First-principles data

lithium barium oxide (Li₂BaO₂) (P3̄m1); LDA (remark: doubtful: it includes the strain energy of another functional's geometry); E_form: -2.25 eV atom⁻¹